| formula | space group | system | theory | remark | result |
|---|---|---|---|---|---|
| monoclinic Na₂CoSnO₄ | P2/m | - | r2SCAN+rVV10 | - | calculated widest gap near the Fermi level 1.186 eV; calculated gap between filled and empty levels 1.186 eV |
| Ta2MoGa | P4/mmm | Sn substituting for Ga, 1 in 8 | DFT-HSE06 | - | density of states within about 0.4 eV of the Fermi level 0.408 states/eV per atom |
| monoclinic K₂PuCl₆(110) surface | C2/m | t_film = 17.6 Å | DFT-r2SCAN | doubtful: it includes the strain energy of another functional's geometry | surface energy 0.05 J/m² |
| tetragonal BeZnSnGeP₄ | I-4 | - | DFT-HSE06 | - | hole mass (harmonic mean over directions) 0.238 m_e; energy of mixing from Be2SnGeP4 and Zn2SnGeP4 in the I-4 structure 20.71 meV/atom |
| cubic Sr₂FeNiO₆ | Fm-3m | point defect V_{Ni}⁰, 40-atom supercell, elemental reference states | r2SCAN+rVV10 | doubtful: it includes the strain energy of another functional's geometry | formation energy 5.75 eV |
| Hg2PoTe | P4/mmm | - | DFT-r2SCAN | - | density of states within about 0.4 eV of the Fermi level 0.528 states/eV per atom; energy of mixing from HgPo and HgTe in the Fm-3m structure 5.245 meV/atom |
| tetragonal NbMo₈ | I4/mmm | - | DFT-PBEsol | - | calculated band gap 0.00 eV |
| Ga3Se2S | P3m1 | Te substituting for Se (site 4 of 4), 1 in 12 | DFT (LDA) | doubtful: it includes the strain energy of another functional's geometry | substitution energy 0.67 eV |
| monoclinic Hf₃Ta₂C₅ | C2/m | point defect Hf_{Ta}⁰, 30-atom supercell | DFT-r2SCAN | - | mean outward shift of the defect site's first shell of neighbours 0.034 Å; largest shift of a host atom 0.035 Å |
| La6Te3SeS2 | C2/m | - | DFT-r2SCAN | - | formation energy -2.12 eV per atom |
| Ni2AgCuAl6 | P3m1 | neutral Al vacancy (next to 1 Ag, 6 Al and 4 Ni), 40-atom cell | WC | - | density of states within about 0.4 eV of the Fermi level 0.223 states/eV per atom |
| CdHg2SeTe2 | I-4m2 | Bi substituting for Te, 1 in 10 | N12 | doubtful | net spin moment of the cell 0.000 μB; largest spin moment on one atom 0.000 μB |
| Ni2InBi | P-6m2 | Sb substituting for Bi (site 1 of 2), 1 in 9 | DFT-PBEsol | - | density of states within about 0.4 eV of the Fermi level 0.630 states/eV per atom |
| Zr5AgIn3 | P63/mcm | neutral In-on-Ag antisite, 36-atom cell, from the pure elements | DFT (LDA) | doubtful: it includes the strain energy of another functional's geometry | formation energy -0.86 eV |
| monoclinic HfAu₆In | C2/m | point defect V_{Au}⁰ (next to 8 Au, 1 Hf and 3 In), 32-atom supercell | WC | - | density of states within about 0.4 eV of the Fermi level 0.278 states/eV per atom |
| Sr3CaZn2 | - | (110) film, about 8 Å thick, with Ba for the outermost Ca | WC | - | density of states within about 0.2 eV of the Fermi level 0.820 states/eV per atom |
| tetragonal CsKAg₂F₆ | I422 | - | SevenNet-l3i5 (machine-learned potential) | doubtful | volume 17.6 Å³ per atom |
| monoclinic HfNb₃C₂N₂ | Cm | - | DFT-r2SCAN | - | density of states within about 0.4 eV of the Fermi level 0.354 states/eV per atom |
| Pt | - | point defect Sb_{Pt}, substitution level 1/27 | DFT-r2SCAN | - | density of states within about 0.4 eV of the Fermi level 1.302 states/eV per atom |
| Hf6CN5 | Cmmm | (010) surface, 13.6 Å film | r2SCAN+rVV10+SOC | - | work function 2.22 eV |
| triclinic RbCdGeAs₂(010) surface | P-1 | t_film = 15.6 Å | PET-MAD-S 1.6 (machine-learned potential) | - | surface energy 0.32 J/m² |
| monoclinic Ta₃NbV | C2/m | - | r2SCAN+SOC | - | density of states within about 0.2 eV of the Fermi level 1.390 states/eV per atom |
| orthorhombic SrGa₂Te₄ | Cccm | - | DFT-r2SCAN | - | formation energy -0.89 eV per atom |
| rhombohedral TiMo₅Al₂ | R-3m | point defect V_{Mo}⁰ (next to 4 Al, 9 Mo and 1 Ti), 32-atom supercell, elemental reference states | DFT-r2SCAN | doubtful | formation energy 0.51 eV |
| monoclinic In₄GaAl₃N₈ | Cm | point defect Ga_{Al}⁰ (site 1 of 3), 32-atom supercell | DFT-r2SCAN | - | mean outward shift of the defect site's first shell of neighbours 0.046 Å; largest shift of a host atom 0.057 Å |
| Pd7InSb2 | I4/mmm | neutral Sb vacancy, 30-atom cell | MVS | - | density of states within about 0.4 eV of the Fermi level 0.381 states/eV per atom |
| IrNi3GeSi3 | R3 | - | DFT-r2SCAN | - | density of states within about 0.4 eV of the Fermi level 0.308 states/eV per atom |
| Ta3Te4 | P63/m | - | PET-OMat-S (machine-learned potential) | - | formation energy -0.29 eV per atom |
| rhombohedral Y₂SnN(11-20) surface | R-3m | t_film = 3.5 Å | mBEEF | - | work function 2.71 eV |
| tetragonal MoMn₂Al(110) surface | P4/mmm | t_film = 4.2 Å | vdW-DF-C09 | doubtful | work function 4.57 eV |
| Cs3KAu2P2 | Pm | neutral Au-on-K antisite, 32-atom cell, from the pure elements | SevenNet-l3i5 (machine-learned potential) | - | formation energy 0.39 eV |
| triclinic TiAlV₂C₄ | P-1 | - | r2SCAN+rVV10 | - | density of states within about 0.4 eV of the Fermi level 0.313 states/eV per atom |